Within DFT (PBE), the (11-20) surface plane of cesium oxide (R-3m) (4.2 Å film) is found to have an average nearest-neighbor distance of 2.668 angstrom, a film thickness t from the outermost nuclear positions of 2.723 angstrom and a shortest interatomic distance d_min of 2.668 angstrom.

The (100) surface plane of Fe3Ni2 (C2/m) (17.0 Å film) was studied in DFT (PBEsol), where its average nearest-neighbor distance equals 2.371 angstrom, its film thickness t from the outermost nuclear positions equals 15.64 angstrom and its shortest interatomic distance d_min equals 2.286 angstrom.

Within PBE+D4, the (100) surface plane of Ga2AlSb3 (I-4m2) (6.6 Å film) (remark: doubtful: the gap is so narrow that the bands may be crossed or inverted) is found to have a calculated minimum direct band gap of 0.482 eV.

Within DFT (PBEsol), K2TaNbO6 (R3m) is found to have a formation energy of -2.67 eV per atom.

The (110) surface plane of PdNiSi2 (Pmm2) (6.8 Å film) was studied in DFT-LDA (remark: doubtful: it includes the strain energy of another functional's geometry), where its surface energy γ equals 1.16 J m⁻².

Within HSE06@PBE, W2Se3S (Cm) is found to have a calculated band gap of 1.34 eV.

Cd substituting for Na (4-fold site) in Na6PbO5 (I4mm) (16.7% Cd) was studied in DFT (PBE), where its calculated largest energy gap near the Fermi level equals 0.873 eV and its calculated ε(lowest unoccupied) − ε(highest occupied) equals 0.000 eV.

Within optB86b-vdW, a nanosheet of germanium phosphide (C2/m) (2 layers) is found to have a valence band maximum below the vacuum level of 5.06 eV.